Computed values

Task: estimate the PBE+D3(BJ) result for an isolated sheet of monoclinic LiPO₂H₂ (No. 12) (1 monolayer).
Answer: formation enthalpy -1.36 eV/atom

Q: What does HSE06@PBE give for Al4AsPSb2 (Cm)?
A: The computed band gap is 1.59 eV.

Q: What does DFT-LDA give for a (010) slab of orthorhombic cadmium antimonide (No. 61) (t_film = 8.3 Å)?
A: The E_vac − E_VBM is 4.66 eV.

Q: What does GGA-PBE give for a (110) slab of tetragonal TiVC₂ (No. 123) (t_film = 8.4 Å)?
A: The E_vac − EF is 4.09 eV.